Calculated properties

1. (101)-oriented alpha-cristobalite SiO2 with 4.9 Q3 Si-OH surface sites per nm², band of the O-H stretch of OH bonded to Ga and Hf (one mode per cell) at the reacting site after the step Hf-O-H* + GaMe3 → Hf-O-GaMe2* + CH4 (earlier: HfCl4 binds at O-H and loses Cl as HCl, then H2O replaces the grafted group's Cl with OH, releasing HCl (three times)), lateral cell size 1.6 nm²: r2SCAN+rVV10 (remark: not checked against measurements; the product may have lower forms) infrared intensity (per cell, field normal to the surface) 44 km/mol